DFT-r2SCAN predicts that CdAuS2 in C2/m has an average volume per atom of 22.4 A^3/atom.

DFT-r2SCAN gives Ba3Sc4O9 in P6_3/m an average volume per atom of 14.6 A^3/atom.

r2SCAN+rVV10 predicts that NdAlBi2 in Pm has an average volume per atom of 29.9 A^3/atom.

r2SCAN+rVV10 predicts that Mg3AsP in P3m1 has an average volume per atom of 20.1 A^3/atom.

DFT-r2SCAN predicts that LiMnMoO4F in Cc has an average volume per atom of 13.6 A^3/atom.

r2SCAN+rVV10 predicts that PbWS4 in I4_1/a has an average volume per atom of 25.1 A^3/atom.

r2SCAN+rVV10 predicts that RuVO5 in Pbcm has an average volume per atom of 10.3 A^3/atom.

DFT-r2SCAN predicts that BaPtAs2O5 in Pnma has an average volume per atom of 17.2 A^3/atom.